DFT results

Q: What does PBEsol give for Pd3Sb4 in C2/m?
A: The mean distance from Pd to its 8 nearest neighbours is 2.808 Å.